Simulation summary

Q: What does GGA-PBEsol give for NiMo₃Se₈ (No. 148)?
A: The volume is 19 A^3/atom.